Computed values

Task: estimate the r2SCAN meta-GGA result for In2Ga2PAs3 [Pmm2].
Answer: lowest zone-centre optic mode frequency (negative when imaginary) 53.68 cm^-1